Computed values

magnetite (Fe3O4) [Fd-3m], +2.4% uniaxial strain along [111], other dimensions held
functional: PBE
remark: not the ground state
mean density of states in a window of roughly ±0.4 eV centred on EF: 0.912 states/eV per atom
spin polarization ratio near the Fermi energy: -37.52 %
highest spin magnetic moment among all atomic sites: 3.931 μB
uniaxial stress (tension positive): 5.271 GPa
experimental value: unstrained Fe3O4 (Fd-3m): ordered moment 3.82 μB (for Fe, A site, polarized neutron diffraction)

AlInPAs [P3m1], -0.8% (0001) biaxial strain
functional: PBE
cell parameter a: 4.075 angstrom
lattice parameter c: 6.834 angstrom
mass per unit volume: 4.184 g/cc
mean NN distance: 2.492 angstrom
shortest bond length from P to its first coordination sphere: 2.455 angstrom
longest center-to-vertex distance in the P coordination polyhedron: 2.582 angstrom